DFT results

CsRbK$_{4}$Br$_{6}$ [C2/m] / HSE06 / ΔE$_{f}$ -1.93 eV atom⁻¹
BTe [Fmm2], sheared by +1.12% between the [010] and [100] axes / rev-vdW-DF2 / strain energy 0.136 meV per atom / shear stress 0.185 GPa
Al$_{4}$N$_{3}$As [Cm] / HSE06 (remark: doubtful: it includes the strain energy of another functional's geometry) / ΔE$_{f}$ -0.92 eV atom⁻¹
CoTiN$_{2}$ [P3m1] / HSE06 (remark: doubtful: a missing or small moment may come from starting with too little spin, or none) / electronic density of states near the Fermi level (within about 0.2 eV) 0.208 states/eV per atom / mean carrier speed at the Fermi energy 5.132 10⁵ m/s